Calculations on O3 on the hydroxylated (-111) facet of monoclinic-phase HfO2 bearing both terminal (2.3 nm⁻²) and bridging (2.3 nm⁻²) OH (not dissociated, surface concentration 0.76E14 cm-2) with rev-vdW-DF2//r2SCAN+rVV10 (remark: not checked against measurements) yield an adsorbate binding energy Eb (more negative = stronger binding) of -0.79 eV. With r2SCAN+rVV10, we obtain for the reaction Ga (adatom) + Si (top layer) → Ga (top layer) + Si (adatom) (an adatom's exchange into the top layer) on clean Si(001)-2×1, strained by +1.5% in its plane (2.44 nm² cell) (remark: not checked against measurements; a bare dimer is flat rather than buckled in some state; its electronic state is in doubt; on this stretched face a flat dimer may be lower) an activation energy Ea of 1.29 eV, a reverse activation barrier Ea(rev) of 0.87 eV and an energetic span of the reaction path (largest rise from any state to a later one) of 1.29 eV. Calculations on a Si dangling bond (backed by two Si and one O) near the interface of HfO2/SiO2 on Si(001) (0.5 Å into the Si from interface 4, the lower (001) face of Si against SiO2, total charge 0, reaction: Si-H + NH3 → Si-NH2 + H2) with HISS + transition-state theory with a kT/h prefactor (remark: one path at one site in one model; the molecule starts bonded to another atom; not checked against measurements) yield a log10(kf/s⁻¹) with zero-point energy correction at 125 °C of -21.1 and a log10(kf/s⁻¹) with zero-point energy correction at 400 °C of -7.0. Calculations on the third intermediate in the aqueous cleavage of the Si-Sn bond of SiF3-SnH3 (a cluster model of SiGeSn) by HF (3 further explicit waters, etchant at 1 mol/L, associative path; at this point: with the bond broken and a new group on the center) with ωB97M-V/SMD//B3LYP-D4 yield an intrinsic atomic orbital (IAO) charge on the Si center of 2.10 e, an IAO partial charge of the leaving tin atom of 0.00 e and a Wiberg bond index (WBI) for the new Si-O bond of 0.45.